DFT results

* zirconium dioxide in P4<sub>2</sub>/nmc, Er-for-Zr substitution (ErZr), with the pure elements as reservoirs: HSE06 (remark: a hybrid suits this metal reservoir poorly; the guest's 4f shell is frozen; not checked against measurements) defect formation energy ΔH<sub>D</sub>,q (q = +1, E<sub>F</sub> = E<sub>V</sub>) 0.59 eV
* Mg<sub>3</sub>CdTe<sub>4</sub> in P-43m, Mn-for-Mg substitution (MnMg), an ordered alloy, in the growth that favours it most, with chemical potentials relative to the elements of -1.17 eV for Mn and -1.96 eV for Mg: r²SCAN+rVV10 with HSE06 band edges (remark: not checked against measurements) defect formation energy ΔH<sub>D</sub>,q (q = 0, E<sub>F</sub> = E<sub>V</sub>) 0.10 eV, defect formation energy ΔH<sub>D</sub>,q (q = -1, E<sub>F</sub> = E<sub>V</sub>) 3.44 eV, formation energy (E<sub>F</sub> = E<sub>g</sub>/2) 0.10 eV
* bixbyite dysprosia, interstitial Co atom (Co<sub>i</sub>), in the growth that favours it most, with chemical potentials relative to the elements of 0 eV for Co: r²SCAN with HSE06 band edges (remark: a lower state may be missing; the guest's 4f shell is frozen; not checked against measurements) defect formation energy ΔH<sub>D</sub>,q (q = +3, E<sub>F</sub> = E<sub>V</sub>) -4.49 eV, defect formation energy ΔH<sub>D</sub>,q (q = +2, E<sub>F</sub> = E<sub>V</sub>) -3.27 eV, defect formation energy ΔH<sub>D</sub>,q (q = +1, E<sub>F</sub> = E<sub>V</sub>) -0.73 eV, defect formation energy ΔH<sub>D</sub>,q (q = 0, E<sub>F</sub> = E<sub>V</sub>) 3.94 eV, defect formation energy ΔH<sub>D</sub>,q (q = -1, E<sub>F</sub> = E<sub>V</sub>) 8.55 eV, formation energy (E<sub>F</sub> = E<sub>g</sub>/2) 1.99 eV
* zirconium orthosilicate in I4<sub>1</sub>/amd, K-for-Si substitution (KSi), with the pure elements as reservoirs: HSE06 (remark: not checked against measurements) defect formation energy ΔH<sub>D</sub>,q (q = -3, E<sub>F</sub> = E<sub>V</sub>) 20.91 eV
* Ga3AlP4 in P-43m, Cr on Al's site, an ordered alloy, in the growth that favours it most, with chemical potentials relative to the elements of -0.19 eV for Cr and -0.53 eV for Al: r²SCAN with HSE06 band edges (remark: the defect may not keep this charge in a larger cell; not checked against measurements) defect formation energy ΔH<sub>D</sub>,q (q = +2, E<sub>F</sub> = E<sub>V</sub>) 1.85 eV
* α-stannous oxide in P4/nmm, vanadium-for-Sn substitution, with the pure elements as reservoirs: HSE06 (remark: an unsure finite-size correction; a hybrid suits this metal reservoir poorly; not checked against measurements) defect formation energy ΔH<sub>D</sub>,q (q = +1, E<sub>F</sub> = E<sub>V</sub>) -1.61 eV
* rutile (titania), Na-for-Ti substitution (NaTi), with the pure elements as reservoirs: HSE06 (remark: a hybrid suits this metal reservoir poorly; not checked against measurements) defect formation energy ΔH<sub>D</sub>,q (q = -1, E<sub>F</sub> = E<sub>V</sub>) 10.70 eV
* Bi3SbTe6 in R-3m, interstitial N, an ordered alloy, in the growth that favours it most, with chemical potentials relative to the elements of -1.03 eV for N: r²SCAN+rVV10 with HSE06 band edges (remark: a lower state may be missing; not checked against measurements) defect formation energy ΔH<sub>D</sub>,q (q = +1, E<sub>F</sub> = E<sub>V</sub>) 3.93 eV, defect formation energy ΔH<sub>D</sub>,q (q = -1, E<sub>F</sub> = E<sub>V</sub>) 3.74 eV, defect formation energy ΔH<sub>D</sub>,q (q = -3, E<sub>F</sub> = E<sub>V</sub>) 5.48 eV, formation energy (E<sub>F</sub> = E<sub>g</sub>/2) 3.39 eV
* trigonal yttrium oxyfluoride, Nb-for-Y substitution (NbY), with the pure elements as reservoirs: HSE06 (remark: a hybrid suits this metal reservoir poorly; not checked against measurements) defect formation energy ΔH<sub>D</sub>,q (q = -3, E<sub>F</sub> = E<sub>V</sub>) 23.58 eV
* rhombohedral Bi2Se3 in R-3m, Sb on Bi's site, in the growth that favours it most, with chemical potentials relative to the elements of 0 eV for Sb and -0.37 eV for Bi: r²SCAN+rVV10 with HSE06 band edges (remark: not converged with the cell's size; not checked against measurements) defect formation energy ΔH<sub>D</sub>,q (q = +2, E<sub>F</sub> = E<sub>V</sub>) 0.82 eV
* Ge<sub>4</sub>Se<sub>3</sub>S in P-1, Rh-for-Ge substitution (RhGe), an ordered alloy, on the 2i site with 1 S + 2 Se neighbours at a mean 2.53 Å, in the growth that favours it most, with chemical potentials relative to the elements of -1.61 eV for Rh and 0 eV for Ge: r²SCAN+rVV10 with HSE06 band edges (remark: a lower state may be missing; not checked against measurements) defect formation energy ΔH<sub>D</sub>,q (q = 0, E<sub>F</sub> = E<sub>V</sub>) 2.05 eV, defect formation energy ΔH<sub>D</sub>,q (q = -1, E<sub>F</sub> = E<sub>V</sub>) 2.79 eV, formation energy (E<sub>F</sub> = E<sub>g</sub>/2) 2.05 eV
* orthorhombic antimony triselenide in Pnma, O-for-Se substitution (OSe), on the 4c site with 3 Sb neighbours at a mean 2.76 Å, in the growth that favours it most, with chemical potentials relative to the elements of -2.42 eV for O and -0.48 eV for Se: r²SCAN+rVV10 with HSE06 band edges (remark: not checked against measurements) defect formation energy ΔH<sub>D</sub>,q (q = +2, E<sub>F</sub> = E<sub>V</sub>) 1.21 eV
* ferroelectric LN, Re-for-Li substitution (ReLi), with the pure elements as reservoirs: HSE06 (remark: a hybrid suits this metal reservoir poorly; not checked against measurements) defect formation energy ΔH<sub>D</sub>,q (q = 0, E<sub>F</sub> = E<sub>V</sub>) 5.21 eV
* InAl<sub>3</sub>P<sub>4</sub> in P-43m, Be-for-In substitution (BeIn), an ordered alloy, in the growth that favours it most, with chemical potentials relative to the elements of -0.23 eV for Be and -0.27 eV for In: r²SCAN with HSE06 band edges + a hydrogenic model with r²SCAN's band mass (remark: not checked against measurements) defect formation energy ΔH<sub>D</sub>,q (q = 0, E<sub>F</sub> = E<sub>V</sub>) 1.36 eV
* 3R-MoS2 in R3m, Pb on Mo's site, in the growth that favours it most, with chemical potentials relative to the elements of -1.34 eV for Pb and -2.97 eV for Mo: r²SCAN+rVV10 with HSE06 band edges (remark: not checked against measurements) defect formation energy ΔH<sub>D</sub>,q (q = 0, E<sub>F</sub> = E<sub>V</sub>) 5.22 eV, defect formation energy ΔH<sub>D</sub>,q (q = -1, E<sub>F</sub> = E<sub>V</sub>) 5.63 eV, defect formation energy ΔH<sub>D</sub>,q (q = -2, E<sub>F</sub> = E<sub>V</sub>) 6.52 eV, defect formation energy ΔH<sub>D</sub>,q (q = -3, E<sub>F</sub> = E<sub>V</sub>) 8.28 eV, formation energy (E<sub>F</sub> = E<sub>g</sub>/2) 4.92 eV
* wurtzite cadmium selenide, Ir-for-Cd substitution (IrCd), in the growth that favours it most, with chemical potentials relative to the elements of 0 eV for Ir and -0.83 eV for Cd: r²SCAN+rVV10 with HSE06 band edges (remark: not checked against measurements) defect formation energy ΔH<sub>D</sub>,q (q = +2, E<sub>F</sub> = E<sub>V</sub>) 1.71 eV, defect formation energy ΔH<sub>D</sub>,q (q = +1, E<sub>F</sub> = E<sub>V</sub>) 2.00 eV, defect formation energy ΔH<sub>D</sub>,q (q = 0, E<sub>F</sub> = E<sub>V</sub>) 2.77 eV, defect formation energy ΔH<sub>D</sub>,q (q = -1, E<sub>F</sub> = E<sub>V</sub>) 4.71 eV, formation energy (E<sub>F</sub> = E<sub>g</sub>/2) 2.77 eV
* InAl7N8 in Cm, Be on Al's site, an ordered alloy, on the 4b site with 4 N neighbours at a mean 1.89 Å, with the pure elements as reservoirs: HSE06 (remark: not checked against measurements) defect formation energy ΔH<sub>D</sub>,q (q = +1, E<sub>F</sub> = E<sub>V</sub>) 3.31 eV
* MgZnO<sub>2</sub> in Pmc2<sub>1</sub>, interstitial F atom (F<sub>i</sub>), an ordered alloy, in the growth that favours it most, with chemical potentials relative to the elements of -3.34 eV for F: r²SCAN with HSE06 band edges (remark: a lower state may be missing; the host itself is unstable; the chemical potentials are unsure; not checked against measurements) defect formation energy ΔH<sub>D</sub>,q (q = -1, E<sub>F</sub> = E<sub>V</sub>) 4.39 eV, formation energy (E<sub>F</sub> = E<sub>g</sub>/2) 2.46 eV
* luzonite-type Ga<sub>3</sub>AlAs<sub>4</sub>, Na-for-Al substitution (NaAl), an ordered alloy, in the growth that favours it most, with chemical potentials relative to the elements of -0.85 eV for Na and -1.07 eV for Al: r²SCAN with HSE06 band edges (remark: not converged with the cell's size; not checked against measurements) defect formation energy ΔH<sub>D</sub>,q (q = +1, E<sub>F</sub> = E<sub>V</sub>) 2.87 eV
* GeSi<sub>3</sub> in P-4m2, Ni-for-Ge substitution (NiGe), an ordered alloy, in the growth that favours it most, with chemical potentials relative to the elements of -1.05 eV for Ni and 0 eV for Ge: r²SCAN with HSE06 band edges (remark: not checked against measurements) defect formation energy ΔH<sub>D</sub>,q (q = +1, E<sub>F</sub> = E<sub>V</sub>) 2.50 eV
* galena (PbS) in Fm-3m, Si on Pb's site, in the growth that favours it most, with chemical potentials relative to the elements of 0 eV for Si and -0.06 eV for Pb: r²SCAN+rVV10 with HSE06 band edges + a hydrogenic model with r²SCAN's band mass (remark: not checked against measurements) defect formation energy ΔH<sub>D</sub>,q (q = +1, E<sub>F</sub> = E<sub>V</sub>) 0.83 eV, defect formation energy ΔH<sub>D</sub>,q (q = 0, E<sub>F</sub> = E<sub>V</sub>) 1.63 eV
* 1T-hafnium disulphide, B-for-S substitution (BS), in the growth that favours it most, with chemical potentials relative to the elements of -0.16 eV for B and -1.23 eV for S: r²SCAN+rVV10 with HSE06 band edges (remark: not checked against measurements) defect formation energy ΔH<sub>D</sub>,q (q = +3, E<sub>F</sub> = E<sub>V</sub>) 1.17 eV, defect formation energy ΔH<sub>D</sub>,q (q = +2, E<sub>F</sub> = E<sub>V</sub>) 2.33 eV, defect formation energy ΔH<sub>D</sub>,q (q = +1, E<sub>F</sub> = E<sub>V</sub>) 3.33 eV, defect formation energy ΔH<sub>D</sub>,q (q = -1, E<sub>F</sub> = E<sub>V</sub>) 6.45 eV, defect formation energy ΔH<sub>D</sub>,q (q = -2, E<sub>F</sub> = E<sub>V</sub>) 7.96 eV, defect formation energy ΔH<sub>D</sub>,q (q = -3, E<sub>F</sub> = E<sub>V</sub>) 9.70 eV
* MgZn<sub>3</sub>Se<sub>4</sub> in P-43m, interstitial Cu atom (Cu<sub>i</sub>), an ordered alloy, in the growth that favours it most, with chemical potentials relative to the elements of 0 eV for Cu: r²SCAN with HSE06 band edges + a hydrogenic model with r²SCAN's band mass (remark: a lower state may be missing; not checked against measurements) defect formation energy ΔH<sub>D</sub>,q (q = 0, E<sub>F</sub> = E<sub>V</sub>) 2.43 eV
* MgZnSe<sub>2</sub> in P-4m2, interstitial Ni atom (Ni<sub>i</sub>), an ordered alloy, in the growth that favours it most, with chemical potentials relative to the elements of 0 eV for Ni: r²SCAN+rVV10 with HSE06 band edges (remark: a lower state may be missing; an unsure finite-size correction; not checked against measurements) defect formation energy ΔH<sub>D</sub>,q (q = +3, E<sub>F</sub> = E<sub>V</sub>) 0.15 eV